Relaxed structures from a DFT study of these cases:
- W on Ga's site with added H near the interface of amorphous Al2O3 on β-Ga2O3(-201)
- W on Ga's site near the interface of amorphous Al2O3 on β-Ga2O3(-201)

They can include metastable forms and reference structures, such as a clean host or a free molecule. Learned potentials proposed many of the starting structures, and made any amorphous part.

A periodic cell (Al48Ga59HO162W, charge -1, net moment 1 μB), relaxed in HSE06:
271
Lattice="10.5862 0 0 0.3246 10.5813 0 0 0 25.3893" pbc="T T T"
Al 0.489 9.954 0.009
Ga 5.983 8.702 0.079
Ga 3.688 6.676 0.189
Ga 9.89 2.276 0.326
Ga 7.842 0.157 0.393
Ga 1.703 4.249 0.422
O 3.382 4.873 0.832
O 5.457 6.958 0.772
O 7.61 9.098 1.027
O 0.995 2.692 1.089
O 6.228 4.026 1.141
O 0.408 5.527 1.069
O 4.781 9.96 1.1
O 9.611 0.479 1.167
O 3.897 1.92 1.225
O 8.409 6.146 1.155
O 6.66 1.434 1.268
O 2.633 7.692 1.3
O 10.502 8.5 1.319
O 1.864 10.435 1.318
O 8.851 3.389 1.438
Ga 6.465 5.9 1.993
Ga 4.351 3.769 2.067
Ga 3.237 9.287 2.14
Ga 2.087 1.611 2.215
Ga 1.05 7.197 2.237
Ga 8.699 8.04 2.16
Ga 5.087 0.799 2.385
Ga 7.284 2.907 2.449
Ga 9.396 4.956 2.462
Ga 10.85 10.119 2.611
O 4.951 5.322 3.115
O 7.13 7.374 3.14
O 2.777 3.216 3.164
O 3.327 0.396 3.29
O 5.513 2.54 3.321
O 9.902 6.724 3.26
O 7.678 4.649 3.352
O 2.078 6.042 3.442
O 4.292 8.2 3.426
O 1.486 8.842 3.412
O 9.262 9.462 3.448
O 0.632 1.087 3.479
O 6.455 10.27 3.515
O 8.325 1.782 3.604
O 10.529 3.949 3.586
Ga 3.794 6.504 3.941
Ga 5.997 8.546 3.996
Ga 7.798 0.115 4.138
Ga 10.013 2.277 4.13
Ga 1.671 4.363 4.062
Ga 3.2 0.521 5.141
Ga 9.762 6.893 5.121
Ga 5.382 2.658 5.172
Ga 7.571 4.778 5.193
Ga 1.382 8.964 5.242
O 4.894 0.974 5.711
O 7.073 3.097 5.744
O 9.268 5.225 5.736
O 0.85 7.292 5.753
O 3.065 9.439 5.759
O 4.234 3.841 5.95
O 1.507 4.489 5.937
O 3.674 6.606 5.865
O 5.869 8.712 5.886
O 7.688 0.268 5.986
O 2.074 1.706 5.98
O 9.877 2.4 5.985
O 6.423 5.964 5.954
O 8.624 8.057 5.968
O 10.802 10.172 5.998
Ga 4.87 5.382 6.941
Ga 1.913 6.234 6.942
Ga 4.105 8.354 6.936
Ga 0.505 1.143 6.987
Ga 8.104 2.046 6.997
Ga 2.69 3.244 6.973
Ga 10.295 4.147 6.978
Ga 7.052 7.5 6.954
Ga 9.229 9.61 6.982
Ga 6.254 10.497 6.955
O 9.307 0.804 7.993
O 6.548 1.455 8.005
O 0.905 2.902 7.989
O 8.733 3.587 8.005
O 3.11 5.022 7.984
O 0.363 5.671 8.014
O 5.277 7.138 7.973
O 2.528 7.771 7.976
O 7.446 9.247 7.979
O 4.718 9.9 7.966
O 1.547 0.065 8.236
O 3.735 2.188 8.215
O 5.908 4.312 8.205
O 8.082 6.432 8.222
O 10.274 8.55 8.225
Ga 9.774 6.87 8.746
Ga 3.25 0.504 8.777
Ga 5.411 2.65 8.813
Ga 7.581 4.765 8.825
Ga 1.39 8.967 8.779
Ga 9.151 0.97 9.843
Ga 3.038 5.079 9.841
Ga 5.163 7.281 9.846
Ga 7.286 9.412 9.834
Ga 0.742 3.027 9.851
O 8.992 9.855 10.342
O 0.278 1.332 10.392
O 2.449 3.423 10.351
O 4.715 5.585 10.365
O 6.862 7.717 10.398
O 5.838 0.04 10.623
O 3.109 0.618 10.632
O 8.004 2.151 10.64
O 10.187 4.241 10.63
O 9.736 7.047 10.635
O 4.013 8.488 10.607
O 5.247 2.812 10.678
O 7.485 4.914 10.676
O 1.24 9.006 10.662
O 1.99 6.158 10.954
Ga 9.999 8.822 11.551
Ga 1.336 0.274 11.653
Ga 6.463 1.561 11.7
Ga 3.48 2.395 11.656
Ga 8.641 3.653 11.72
Ga 5.621 4.566 11.745
Ga 10.69 5.78 11.674
Ga 7.824 6.646 11.716
Ga 2.535 7.955 11.744
Ga 4.656 10.009 11.686
O 3.796 4.146 12.488
O 1.968 1.762 12.621
O 8.553 8.192 12.619
O 10.685 10.236 12.609
O 4.718 1.233 12.727
O 6.851 3.306 12.733
O 6.295 6.086 12.666
O 2.87 9.641 12.717
O 7.562 0.448 12.815
O 9.781 2.571 12.822
O 9.041 5.439 12.767
O 5.73 8.921 12.836
H 0.752 4.589 12.894
O 3.588 6.888 12.916
W 2.313 5.339 13.044
O 0.958 7.254 12.964
Ga 9.253 0.919 13.387
Ga 0.938 3.014 13.48
Ga 7.399 9.373 13.458
Ga 5.222 7.28 13.56
Al 2.762 9.805 14.534
Al 4.638 1.267 14.562
Al 6.833 3.369 14.57
Al 8.954 5.513 14.649
Al 0.58 7.591 14.763
O 2.507 5.175 14.939
O 6.298 1.727 14.992
O 8.495 3.838 15.018
O 5.555 4.493 15.033
O 4.441 10.206 14.952
O 10.612 5.932 15.128
O 1.311 0.381 15.186
O 9.09 0.964 15.203
O 2.158 8.29 15.239
O 3.504 2.447 15.26
O 0.666 2.987 15.292
O 7.272 9.475 15.282
O 7.853 6.672 15.354
O 5.284 7.425 15.352
O 9.963 8.726 15.428
Al 3.833 4.223 15.807
Al 1.889 1.905 16.131
Al 7.281 0.674 16.183
Al 9.581 2.711 16.235
Al 5.982 5.927 16.218
Al 5.544 9.051 16.206
Al 10.465 10.353 16.24
Al 1.161 5.042 16.404
Al 8.376 8.165 16.383
O 7.96 2.254 17.046
O 4.423 5.417 17.026
O 5.644 0.128 17.057
Al 2.355 8.271 17.071
O 0.079 1.388 17.185
O 2.488 3.909 17.16
O 10.325 4.175 17.232
O 7.03 5.039 17.346
O 1.413 6.733 17.283
O 3.949 9.074 17.285
O 8.728 10.215 17.269
O 6.707 8.055 17.375
O 2.613 1.04 17.548
O 1.034 9.454 17.463
O 9.263 7.136 17.708
Al 4.099 0.174 17.916
Al 1.096 0.425 18.282
O 5.271 3.185 18.31
Al 7.073 3.287 18.252
Al 8.181 5.853 18.345
Al 3.914 4.316 18.462
Al 0.276 7.356 18.654
Al 7.893 0.427 18.892
Al 10.192 4.071 18.974
O 8.466 4.23 19.125
Al 6.648 8.238 19.138
O 6.895 1.787 19.35
O 2.171 7.922 19.525
O 4.381 0.522 19.629
O 10.724 5.716 19.565
O 4.176 5.618 19.698
O 7.463 6.739 19.706
O 4.965 8.406 19.744
O 7.63 9.533 19.749
O 9.262 0.559 19.925
O 0.443 2.843 19.883
O 3.412 3.14 19.902
O 10.357 8.515 19.927
O 1.232 0.149 19.95
Al 5.23 2.264 20.01
Al 3.661 7.227 20.119
Al 1.952 3.118 20.777
Al 1.297 9.083 20.794
Al 4.461 9.815 20.784
Al 10.601 1.243 20.91
Al 9.131 9.533 20.882
O 5.859 3.77 20.977
Al 5.011 5.308 21.313
Al 0.327 5.832 21.309
Al 7.979 6.449 21.378
O 1.62 4.661 21.71
O 2.953 9.435 21.74
O 4.095 6.902 21.823
O 5.412 1.502 21.895
O 1.606 1.848 21.931
O 9.253 5.226 21.855
O 8.688 7.972 21.909
O 10.665 10.197 21.949
O 0.96 7.322 21.988
O 6.403 6.258 22.076
O 5.545 9.362 22.104
O 9.521 2.179 22.252
O 8.182 10.476 22.359
Al 6.18 0.132 22.697
Al 5.613 3.126 22.679
O 4.29 4.415 22.754
Al 5.496 7.669 22.795
Al 8.907 3.715 22.886
Al 9.306 0.617 23.194
Al 2.655 4.763 23.151
O 7.208 3.69 23.468
Al 3.135 9.419 23.522
Al 1.757 1.732 23.647
Al 8.638 8.322 23.633
Al 1.006 7.384 23.715
O 6.939 7.98 23.978
O 3.066 0.539 24.09
O 2.071 3.413 24.153
O 2.213 6.135 24.225
O 9.894 7.059 24.231
O 4.292 8.179 24.198
O 1.566 8.954 24.266
O 0.266 1.036 24.36
O 5.274 2.434 24.375
O 9.749 4.141 24.422
O 9.447 9.728 24.416
O 6.222 10.527 24.484
O 8.272 1.688 24.692
Al 4.507 0.993 25.107
Al 6.819 2.894 25.092
Al 9.601 5.675 25.278

A periodic cell (Al48Ga59HO162W, charge -2), relaxed in HSE06:
271
Lattice="10.5862 0 0 0.3246 10.5813 0 0 0 25.3893" pbc="T T T"
Al 0.487 9.957 0.014
Ga 5.979 8.703 0.082
Ga 3.684 6.675 0.195
Ga 9.887 2.275 0.332
Ga 7.841 0.157 0.398
Ga 1.702 4.247 0.43
O 3.383 4.87 0.833
O 5.456 6.955 0.77
O 7.611 9.093 1.025
O 0.994 2.688 1.089
O 6.227 4.023 1.147
O 0.407 5.525 1.074
O 4.78 9.957 1.103
O 9.611 0.476 1.17
O 3.896 1.916 1.23
O 8.406 6.142 1.164
O 6.658 1.432 1.27
O 2.63 7.691 1.305
O 10.5 8.497 1.326
O 1.862 10.431 1.322
O 8.847 3.388 1.442
Ga 6.461 5.898 1.999
Ga 4.35 3.765 2.075
Ga 2.084 1.607 2.222
Ga 1.049 7.194 2.249
Ga 8.696 8.038 2.17
Ga 3.237 9.283 2.151
Ga 5.087 0.793 2.393
Ga 7.282 2.901 2.46
Ga 9.391 4.952 2.477
Ga 10.848 10.113 2.618
O 4.949 5.32 3.114
O 7.126 7.371 3.14
O 2.772 3.214 3.159
O 3.327 0.39 3.293
O 5.511 2.533 3.325
O 9.901 6.718 3.27
O 7.676 4.641 3.363
O 2.082 6.033 3.439
O 4.299 8.193 3.424
O 1.486 8.837 3.419
O 9.259 9.458 3.449
O 0.628 1.082 3.478
O 6.461 10.259 3.513
O 8.327 1.767 3.601
O 10.531 3.936 3.584
Ga 3.795 6.5 3.951
Ga 5.999 8.539 4.015
Ga 10.011 2.267 4.142
Ga 1.67 4.357 4.071
Ga 7.798 0.106 4.16
Ga 9.762 6.881 5.14
Ga 3.206 0.511 5.152
Ga 5.385 2.643 5.185
Ga 7.573 4.759 5.211
Ga 1.386 8.952 5.256
O 4.908 0.951 5.701
O 7.081 3.072 5.741
O 9.277 5.205 5.732
O 0.859 7.274 5.747
O 3.076 9.423 5.75
O 4.232 3.837 5.931
O 1.506 4.481 5.937
O 3.684 6.603 5.863
O 5.881 8.701 5.899
O 7.694 0.248 6.001
O 2.069 1.699 5.963
O 9.87 2.374 5.99
O 6.433 5.955 5.962
O 8.623 8.047 5.974
O 10.801 10.15 6.009
Ga 4.869 5.374 6.943
Ga 4.109 8.345 6.948
Ga 0.505 1.128 6.995
Ga 8.108 2.02 7.019
Ga 2.69 3.235 6.97
Ga 10.293 4.136 6.991
Ga 1.908 6.228 6.959
Ga 7.066 7.486 6.985
Ga 9.236 9.583 7.019
Ga 6.261 10.481 6.979
O 9.308 0.768 8.02
O 6.546 1.444 8.002
O 0.901 2.883 7.971
O 8.724 3.574 7.992
O 3.12 5.023 7.968
O 0.368 5.653 8.022
O 5.289 7.132 7.979
O 2.529 7.771 7.97
O 7.462 9.233 8.01
O 4.717 9.891 7.964
O 1.557 0.05 8.218
O 3.76 2.154 8.156
O 5.914 4.293 8.183
O 8.108 6.41 8.236
O 10.284 8.5 8.24
Ga 3.251 0.499 8.782
Ga 5.408 2.639 8.812
Ga 7.579 4.75 8.828
Ga 9.794 6.83 8.839
Ga 1.388 8.961 8.797
Ga 0.744 3.014 9.841
Ga 3.045 5.089 9.838
Ga 9.176 0.881 9.894
Ga 5.179 7.276 9.86
Ga 7.353 9.377 9.889
O 2.503 3.375 10.206
O 4.743 5.565 10.332
O 0.299 1.317 10.38
O 6.886 7.683 10.404
O 9.061 9.764 10.418
O 5.868 0.009 10.633
O 3.129 0.631 10.628
O 7.998 2.082 10.633
O 10.119 4.185 10.572
O 4.048 8.498 10.612
O 5.251 2.794 10.667
O 7.455 4.874 10.676
O 9.748 6.943 10.711
O 1.272 9.038 10.658
O 2.088 6.236 10.935
Ga 3.453 2.399 11.64
Ga 1.329 0.314 11.692
Ga 6.453 1.536 11.703
Ga 8.595 3.599 11.69
Ga 5.633 4.556 11.72
Ga 7.824 6.636 11.744
Ga 2.537 7.987 11.726
Ga 10.117 8.69 11.717
Ga 4.662 10.017 11.689
Ga 10.644 5.584 11.808
H 1.656 4.171 11.927
O 3.795 4.157 12.452
O 1.928 1.832 12.613
O 6.242 6.098 12.645
O 10.687 10.276 12.632
O 4.711 1.24 12.726
O 6.83 3.291 12.728
O 8.529 8.169 12.668
O 2.887 9.684 12.713
O 7.556 0.456 12.844
O 9.751 2.607 12.824
O 8.95 5.397 12.799
W 2.276 5.314 12.929
O 0.813 7.535 12.908
O 5.717 8.925 12.851
O 3.496 6.946 12.991
Ga 9.257 0.946 13.397
Ga 0.89 3.218 13.448
Ga 7.391 9.374 13.468
Ga 5.171 7.284 13.559
Al 2.755 9.822 14.524
Al 4.63 1.283 14.558
Al 6.824 3.379 14.563
Al 8.942 5.523 14.666
Al 0.544 7.662 14.717
O 2.483 5.173 14.92
O 6.286 1.743 15.004
O 8.477 3.848 15.043
O 5.553 4.51 15.02
O 4.431 10.225 14.964
O 10.602 5.995 15.095
O 1.3 0.38 15.2
O 9.074 0.985 15.216
O 2.135 8.313 15.228
O 3.498 2.462 15.255
O 0.639 2.988 15.282
O 7.258 9.49 15.295
O 7.837 6.674 15.385
O 5.284 7.44 15.354
O 9.937 8.764 15.444
Al 3.802 4.259 15.773
Al 1.881 1.919 16.093
Al 7.276 0.689 16.185
Al 9.578 2.728 16.229
Al 5.985 5.935 16.206
Al 5.538 9.065 16.205
Al 10.454 10.377 16.247
Al 1.179 5.072 16.355
Al 8.364 8.189 16.394
O 4.423 5.429 17.012
Al 2.342 8.287 17.038
O 5.636 0.142 17.069
O 7.958 2.262 17.067
O 0.06 1.401 17.197
O 2.486 3.936 17.168
O 10.325 4.216 17.213
O 1.418 6.753 17.293
O 3.934 9.087 17.288
O 8.714 10.229 17.282
O 7.018 5.05 17.36
O 6.699 8.075 17.385
O 2.606 1.065 17.536
O 1.028 9.466 17.473
O 9.258 7.158 17.717
Al 4.086 0.191 17.908
Al 1.097 0.444 18.272
O 5.267 3.201 18.321
Al 7.069 3.305 18.256
Al 8.179 5.869 18.341
Al 3.904 4.332 18.436
Al 0.28 7.375 18.652
Al 7.881 0.449 18.892
Al 10.201 4.095 18.952
O 8.473 4.247 19.125
Al 6.642 8.253 19.14
O 6.885 1.805 19.366
O 4.366 0.533 19.628
O 10.724 5.734 19.568
O 2.159 7.933 19.56
O 4.169 5.625 19.696
O 7.458 6.752 19.709
O 4.958 8.414 19.751
O 7.619 9.55 19.759
O 1.221 0.169 19.946
O 9.245 0.574 19.936
O 0.435 2.864 19.882
O 3.41 3.151 19.909
O 10.35 8.53 19.933
Al 5.215 2.283 20.004
Al 3.654 7.234 20.119
Al 1.945 3.13 20.773
Al 1.291 9.102 20.792
Al 4.453 9.826 20.782
Al 10.591 1.26 20.904
Al 9.123 9.546 20.88
O 5.854 3.78 20.987
Al 5.002 5.315 21.311
Al 0.321 5.842 21.31
Al 7.973 6.458 21.376
O 1.614 4.67 21.715
O 2.946 9.455 21.747
O 4.088 6.909 21.825
O 5.401 1.51 21.905
O 1.598 1.862 21.932
O 9.246 5.236 21.861
O 8.681 7.981 21.913
O 0.946 7.326 22.003
O 10.662 10.211 21.951
O 6.397 6.266 22.076
O 5.537 9.37 22.106
O 9.515 2.19 22.258
O 8.177 10.483 22.368
Al 6.173 0.139 22.699
Al 5.607 3.133 22.684
O 4.285 4.424 22.761
Al 5.49 7.676 22.793
Al 8.901 3.725 22.889
Al 9.304 0.623 23.195
Al 2.648 4.769 23.155
O 7.204 3.694 23.476
Al 3.13 9.426 23.525
Al 1.752 1.738 23.646
Al 8.633 8.326 23.636
Al 1 7.387 23.725
O 6.933 7.985 23.979
O 3.06 0.545 24.095
O 2.066 3.418 24.156
O 2.21 6.14 24.232
O 9.886 7.062 24.243
O 4.287 8.184 24.2
O 1.563 8.958 24.272
O 0.264 1.039 24.363
O 5.27 2.44 24.382
O 9.744 4.146 24.426
O 9.447 9.73 24.418
O 6.216 10.53 24.487
O 8.27 1.689 24.698
Al 4.504 0.997 25.111
Al 6.817 2.895 25.1
Al 9.599 5.675 25.288

A periodic cell (Al48Ga59HO162W, charge -2), relaxed in HSE06:
271
Lattice="10.5862 0 0 0.3246 10.5813 0 0 0 25.3893" pbc="T T T"
Al 0.481 9.963 0.016
Ga 5.976 8.711 0.092
Ga 3.687 6.681 0.199
Ga 9.889 2.279 0.33
Ga 7.841 0.161 0.398
Ga 1.704 4.253 0.434
O 3.387 4.876 0.826
O 5.459 6.96 0.77
O 7.612 9.1 1.026
O 0.997 2.691 1.084
O 6.23 4.027 1.14
O 0.406 5.528 1.068
O 4.782 9.97 1.101
O 9.61 0.482 1.168
O 3.901 1.926 1.227
O 8.406 6.146 1.16
O 6.662 1.442 1.262
O 2.629 7.702 1.297
O 10.503 8.505 1.318
O 1.864 10.441 1.318
O 8.85 3.396 1.431
Ga 6.47 5.902 1.993
Ga 4.357 3.772 2.068
Ga 2.09 1.615 2.219
Ga 1.053 7.205 2.249
Ga 8.703 8.045 2.169
Ga 3.236 9.292 2.151
Ga 5.091 0.804 2.393
Ga 7.29 2.908 2.455
Ga 9.399 4.959 2.473
Ga 10.856 10.123 2.617
O 4.958 5.324 3.104
O 7.134 7.376 3.134
O 2.779 3.223 3.151
O 3.334 0.403 3.287
O 5.522 2.54 3.321
O 9.908 6.726 3.262
O 7.682 4.647 3.352
O 2.093 6.038 3.421
O 4.309 8.199 3.407
O 1.495 8.847 3.411
O 9.267 9.465 3.441
O 0.637 1.09 3.475
O 6.47 10.269 3.504
O 8.338 1.775 3.594
O 10.541 3.941 3.571
Ga 3.805 6.506 3.938
Ga 6.008 8.547 4.003
Ga 10.021 2.276 4.14
Ga 1.678 4.367 4.062
Ga 7.808 0.114 4.152
Ga 3.217 0.53 5.145
Ga 9.775 6.885 5.138
Ga 5.403 2.651 5.181
Ga 7.583 4.767 5.2
Ga 1.402 8.961 5.253
O 4.919 0.964 5.7
O 7.1 3.079 5.735
O 9.288 5.205 5.714
O 0.877 7.277 5.722
O 3.097 9.436 5.722
O 3.703 6.608 5.841
O 4.251 3.841 5.929
O 1.517 4.488 5.922
O 5.899 8.71 5.882
O 7.71 0.256 5.991
O 2.084 1.713 5.964
O 9.89 2.384 5.988
O 6.448 5.962 5.952
O 8.637 8.058 5.959
O 10.815 10.16 5.999
Ga 4.879 5.387 6.934
Ga 4.13 8.353 6.916
Ga 0.521 1.137 6.997
Ga 8.129 2.024 7.009
Ga 2.7 3.257 6.967
Ga 10.31 4.146 6.983
Ga 1.916 6.238 6.953
Ga 7.088 7.49 6.977
Ga 9.258 9.582 7.017
Ga 6.285 10.482 6.96
O 2.549 7.797 7.912
O 4.74 9.898 7.944
O 9.322 0.775 8.006
O 6.562 1.449 7.988
O 0.928 2.903 7.98
O 8.753 3.572 7.997
O 3.13 5.028 7.951
O 0.365 5.663 7.987
O 5.308 7.142 7.955
O 7.477 9.239 7.996
O 1.575 0.048 8.194
O 3.746 2.189 8.189
O 5.933 4.306 8.173
O 8.138 6.42 8.22
O 10.304 8.498 8.231
Ga 3.266 0.5 8.742
Ga 5.424 2.649 8.779
Ga 7.604 4.764 8.796
Ga 1.411 8.952 8.785
Ga 9.825 6.831 8.87
Ga 3.003 5.178 9.827
Ga 5.198 7.285 9.836
Ga 9.187 0.913 9.88
Ga 0.77 3.046 9.853
Ga 7.354 9.379 9.877
O 0.313 1.34 10.342
O 2.475 3.49 10.35
O 4.726 5.59 10.309
O 6.896 7.687 10.395
O 9.054 9.798 10.4
O 1.862 6.417 10.547
O 5.875 0.005 10.644
O 3.164 0.625 10.588
O 5.29 2.776 10.632
O 4.027 8.463 10.599
O 1.275 9.11 10.633
O 8.053 2.124 10.66
O 10.259 4.256 10.674
O 7.501 4.876 10.65
O 9.714 6.967 10.722
Ga 1.311 0.26 11.625
Ga 3.495 2.343 11.58
Ga 5.736 4.559 11.617
Ga 6.485 1.555 11.69
Ga 8.706 3.681 11.707
Ga 7.925 6.631 11.727
Ga 2.47 7.894 11.664
Ga 10.069 8.726 11.702
Ga 4.642 9.982 11.655
Ga 0.434 5.71 11.842
O 3.958 4.144 12.363
O 1.931 1.775 12.527
O 6.291 6.086 12.612
O 10.663 10.311 12.606
O 4.7 1.252 12.737
O 6.863 3.303 12.719
O 8.495 8.194 12.671
O 2.876 9.618 12.678
O 9.762 2.596 12.847
O 9.063 5.399 12.806
O 0.678 7.625 12.826
O 5.67 8.904 12.838
O 7.525 0.455 12.854
O 3.448 6.807 12.889
W 2.599 4.989 13.336
Ga 9.225 0.938 13.391
Ga 0.895 3.087 13.425
Ga 5.146 7.238 13.479
Ga 7.34 9.368 13.452
H 2.637 3.435 13.919
Al 6.814 3.372 14.542
Al 2.747 9.772 14.469
Al 4.626 1.256 14.575
Al 8.965 5.496 14.648
Al 0.502 7.652 14.639
O 4.413 10.19 14.941
O 6.282 1.734 15.006
O 8.47 3.829 15.051
O 5.521 4.471 15.06
O 2.556 5.304 15.128
O 10.639 5.97 15.099
O 1.289 0.313 15.174
O 9.049 0.959 15.214
O 2.105 8.265 15.182
O 0.624 2.918 15.28
O 5.259 7.403 15.29
O 7.229 9.466 15.286
O 3.526 2.381 15.428
O 7.845 6.64 15.381
O 9.913 8.734 15.432
Al 3.866 4.169 15.96
Al 1.822 1.803 16.095
Al 7.257 0.666 16.176
Al 9.562 2.704 16.222
Al 5.997 5.944 16.212
Al 5.507 9.036 16.167
Al 10.407 10.337 16.247
Al 8.347 8.156 16.378
Al 1.155 5.13 16.505
Al 2.313 8.282 16.992
O 5.609 0.112 17.056
O 7.955 2.231 17.089
O 4.466 5.443 17.083
O 0.05 1.356 17.182
O 10.321 4.196 17.235
O 2.484 4.005 17.271
O 1.408 6.766 17.344
O 3.906 9.057 17.26
O 8.693 10.202 17.274
O 7.034 5.029 17.352
O 6.661 8.024 17.361
O 0.989 9.425 17.476
O 2.558 1.012 17.56
O 9.247 7.154 17.723
Al 4.061 0.161 17.904
Al 1.052 0.398 18.295
O 5.243 3.208 18.321
Al 7.056 3.301 18.257
Al 8.17 5.863 18.351
Al 3.903 4.361 18.523
Al 0.265 7.407 18.678
Al 7.864 0.455 18.88
Al 10.181 4.09 18.98
O 8.456 4.241 19.142
Al 6.616 8.249 19.125
O 6.861 1.804 19.367
O 4.349 0.531 19.621
O 10.704 5.739 19.575
O 2.124 7.928 19.614
O 4.153 5.646 19.75
O 7.439 6.755 19.708
O 4.934 8.422 19.75
O 7.597 9.55 19.739
O 9.233 0.581 19.921
O 0.428 2.86 19.891
O 3.412 3.155 19.948
O 1.2 0.156 19.967
Al 5.2 2.278 20.017
O 10.32 8.543 19.952
Al 3.63 7.254 20.161
Al 1.934 3.131 20.79
Al 1.265 9.097 20.831
Al 4.441 9.836 20.79
Al 10.576 1.26 20.913
Al 9.093 9.562 20.884
O 5.844 3.791 20.992
Al 5.002 5.33 21.344
Al 0.311 5.853 21.317
Al 7.963 6.472 21.378
O 1.605 4.68 21.72
O 2.939 9.462 21.762
O 5.38 1.516 21.898
O 1.587 1.861 21.94
O 9.235 5.248 21.862
O 4.084 6.926 21.86
O 8.66 7.996 21.92
O 0.927 7.34 22.016
O 10.639 10.22 21.958
O 6.394 6.279 22.089
O 5.534 9.378 22.105
O 9.505 2.198 22.252
O 8.162 10.51 22.352
Al 6.161 0.151 22.7
Al 5.599 3.139 22.688
O 4.282 4.434 22.779
Al 5.489 7.692 22.81
Al 8.893 3.732 22.886
Al 9.286 0.636 23.2
Al 2.643 4.778 23.162
O 7.197 3.698 23.474
Al 3.127 9.434 23.539
Al 8.629 8.322 23.648
Al 1.748 1.743 23.654
Al 0.994 7.393 23.74
O 6.929 7.993 23.988
O 3.057 0.554 24.102
O 2.061 3.425 24.157
O 2.205 6.149 24.235
O 9.88 7.065 24.247
O 4.287 8.201 24.214
O 1.556 8.967 24.274
O 0.257 1.045 24.362
O 5.269 2.439 24.378
O 9.742 4.15 24.417
O 9.436 9.736 24.414
O 6.215 10.537 24.484
O 8.27 1.691 24.689
Al 4.503 0.999 25.115
Al 6.816 2.896 25.099
Al 9.595 5.672 25.287
